Simulation summary

crystal  symmetry  case  theory  remark  ratio to the clean film's ballistic conductance (along the same crystal direction)
Mo  Im-3m  freestanding (100) thin film (t = 1.1 nm), 7 atomic layers, with 10.1 N atoms/nm² adsorbed in an ordered layer on the top face, 300 K, current along [011]  RPBE on rescaled r²SCAN geometries  not checked against measurements; for the clean film: functionals differ widely on its moments  0.777
Rh  Fm-3m  freestanding (111) thin film (t = 1.76 nm), 8 atomic layers, with 8 F atoms/nm² adsorbed in an ordered layer on the top face, 300 K, current along [1-21]  RPBE on rescaled r²SCAN geometries  not checked against measurements; for the clean film: the relaxation wasn't fully converged; for the clean film: functionals differ widely on its moments  0.937
TaN  P-6m2  freestanding (0001) thin film (t = 0.72 nm), 5 atomic layers, both faces Ta-terminated, with 6.7 O atoms/nm² adsorbed in an ordered layer on the top face, 300 K, current along [1-100]  RPBE on rescaled r²SCAN geometries  not checked against measurements; a slightly lower magnetic state may exist; for the clean film: functionals differ widely on its moments  0.896
TiSi2  Fddd  freestanding (001) thin film (t = 1.07 nm), with a the shortest axis and c the longest, 5 atomic layers, with 5.1 F atoms/nm² adsorbed in an ordered layer on the top face, 300 K, current along [100]  PBEsol on rescaled r²SCAN geometries  not checked against measurements; for the clean film: functionals differ widely on its moments  0.808